compound; space group; system; method; remark; result
double perovskite Ba2YSbO6; Fm-3m; Mg on Y's site; r2SCAN with HSE06 band edges; -; "E_ZPL (electron capture, initial charge 0) 4.89 eV; Franck-Condon shift d_FC for capture of an electron by a center of charge 0 1.04 eV; ⟨ħω⟩ (e⁻ capture, initial q = 0) 50 meV; S (Huang–Rhys, lower bound) for e⁻ capture at q = 0 20.6; classical nonradiative multiphonon (NMP) barrier for electron capture in charge state 0 3.58 eV; emission maximum assuming radiative electron capture by a center of charge 0 3.85 eV"
CdBeS2; I-42d; S vacancy; r2SCAN with HSE06 band edges; -; "E_ZPL (electron capture, initial charge +2) 1.94 eV; Franck-Condon shift d_FC for capture of an electron by a center of charge +2 1.15 eV; ⟨ħω⟩ (e⁻ capture, initial q = +2) 17 meV; S (Huang–Rhys, lower bound) for e⁻ capture at q = +2 68.7; classical nonradiative multiphonon (NMP) barrier for electron capture in charge state +2 0.13 eV; emission maximum assuming radiative electron capture by a center of charge +2 0.79 eV"
baddeleyite-type NbON; P2₁/c; V_Nb center; r2SCAN with HSE06 band edges; -; "ZPL energy for hole capture by the +2 charge state 1.72 eV; lattice relaxation energy for hole capture by the +2 charge state 1.36 eV; average phonon energy for hole capture in charge state +2 45 meV; classical hole capture barrier (q = +2) 0.02 eV"
orthorhombic Cs₂SO₄; -; Cl_O center, 4c (0.44, 0.25, 0.59); r2SCAN with HSE06 band edges; -; "ZPL energy for hole capture by the -1 charge state 3.61 eV; lattice relaxation energy for hole capture by the -1 charge state 1.48 eV; average phonon energy for hole capture in charge state -1 59 meV; classical hole capture barrier (q = -1) 0.77 eV; PL band maximum ħω_max for radiative capture of a VBM hole in charge state -1 2.14 eV; photoluminescence linewidth at room temperature for recombination of a valence-band hole with the defect in charge state -1 0.77 eV"
SnTe₃O₈; Ia-3; Sn_Te center; r2SCAN with HSE06 band edges; further charges may be stable; "ZPL energy for hole capture by the -1 charge state 2.49 eV; lattice relaxation energy for hole capture by the -1 charge state 1.10 eV; average phonon energy for hole capture in charge state -1 45 meV; lower bound to the Huang-Rhys S factor for hole capture at a centre in charge state -1 24.6; classical hole capture barrier (q = -1) 0.44 eV; PL band maximum ħω_max for radiative capture of a VBM hole in charge state -1 1.39 eV"
AlPS₄; P-42c; Mg_Al center; r2SCAN+rVV10 with HSE06 band edges; -; "E_ZPL (electron capture, initial charge 0) 2.53 eV; Franck-Condon shift d_FC for capture of an electron by a center of charge 0 0.66 eV; ⟨ħω⟩ (e⁻ capture, initial q = 0) 37 meV; S (Huang–Rhys, lower bound) for e⁻ capture at q = 0 17.8; classical nonradiative multiphonon (NMP) barrier for electron capture in charge state 0 1.32 eV; emission maximum assuming radiative electron capture by a center of charge 0 1.87 eV"
CaTe2O5; P21/c; N on O's site, site 4e at 0.2 0.52 0.85; r2SCAN with HSE06 band edges; -; "E_ZPL (electron capture, initial charge 0) 3.19 eV; Franck-Condon shift d_FC for capture of an electron by a center of charge 0 1.32 eV; ⟨ħω⟩ (e⁻ capture, initial q = 0) 45 meV; S (Huang–Rhys, lower bound) for e⁻ capture at q = 0 29.5; classical nonradiative multiphonon (NMP) barrier for electron capture in charge state 0 0.66 eV; emission maximum assuming radiative electron capture by a center of charge 0 1.87 eV"
chalcopyrite InAlAs2; I-42d; In vacancy; r2SCAN+rVV10 with HSE06 band edges; further charges may be stable; "E_ZPL (electron capture, initial charge -1) 1.05 eV; Franck-Condon shift d_FC for capture of an electron by a center of charge -1 0.17 eV; ⟨ħω⟩ (e⁻ capture, initial q = -1) 25 meV; S (Huang–Rhys, lower bound) for e⁻ capture at q = -1 6.6; classical nonradiative multiphonon (NMP) barrier for electron capture in charge state -1 1.16 eV; emission maximum assuming radiative electron capture by a center of charge -1 0.88 eV"
orthorhombic Mo₃Lu₂O₁₂; -; Cl_O center, Wyckoff position 8d at (0.17, 0.36, 0.21); r2SCAN with HSE06 band edges; -; "ZPL energy for hole capture by the 0 charge state 3.94 eV; lattice relaxation energy for hole capture by the 0 charge state 1.22 eV; average phonon energy for hole capture in charge state 0 69 meV; classical hole capture barrier (q = 0) 1.52 eV; PL band maximum ħω_max for radiative capture of a VBM hole in charge state 0 2.72 eV; photoluminescence linewidth at room temperature for recombination of a valence-band hole with the defect in charge state 0 0.73 eV"
K₂ZnSbS₄H; P-1; Br_S center, 2i Wyckoff site with reduced coordinates (0.01, 0.8, 0.29); r2SCAN with HSE06 band edges; -; "ZPL energy for hole capture by the 0 charge state 1.99 eV; lattice relaxation energy for hole capture by the 0 charge state 0.93 eV; average phonon energy for hole capture in charge state 0 19 meV; lower bound to the Huang-Rhys S factor for hole capture at a centre in charge state 0 49.0; classical hole capture barrier (q = 0) 0.30 eV; PL band maximum ħω_max for radiative capture of a VBM hole in charge state 0 1.06 eV"
quartz-type GeO₂; -; F_O center; r2SCAN with HSE06 band edges; -; "ZPL energy for hole capture by the -1 charge state 3.64 eV; lattice relaxation energy for hole capture by the -1 charge state 2.17 eV; average phonon energy for hole capture in charge state -1 30 meV; lower bound to the Huang-Rhys S factor for hole capture at a centre in charge state -1 72.0; classical hole capture barrier (q = -1) 0.25 eV; PL band maximum ħω_max for radiative capture of a VBM hole in charge state -1 1.48 eV"
AcSF; P4/nmm; Fe_Ac center; r2SCAN with HSE06 band edges; -; "E_ZPL (electron capture, initial charge 0) 1.56 eV; Franck-Condon shift d_FC for capture of an electron by a center of charge 0 0.97 eV; ⟨ħω⟩ (e⁻ capture, initial q = 0) 20 meV; S (Huang–Rhys, lower bound) for e⁻ capture at q = 0 48.4; classical nonradiative multiphonon (NMP) barrier for electron capture in charge state 0 0.09 eV; emission maximum assuming radiative electron capture by a center of charge 0 0.58 eV"